DFT results

r2SCAN, with independent particles gives B2 AlIr a film k at 193 nm of 1.13, a real part of the film's complex refractive index at 193 nm of 2.41 and a thickness for OD 3 at 193 nm of 91 nm.